Crystal	Space group	System	Theory	Remark	ΔE_sub [eV]
SrMgInAl2	Imm2	Ba substituting for Sr, 1 in 9	hybrid DFT (HSE06)	doubtful: it includes the strain energy of another functional's geometry	-0.10
Bi2Sb2Se3Te3	-	As substituting for Se (3-fold site) in a sheet, 1 in 6	optB86b-vdW	doubtful: it includes the strain energy of another functional's geometry	1.30